First-principles data

We ran GFN1-xTB (tight binding) on W2Mo2Se7S (P1) (remark: doubtful: it relaxed to a cell whose proportions differ from the given one's by over 8%) and found that its V/N is 18.9 Å^3/atom.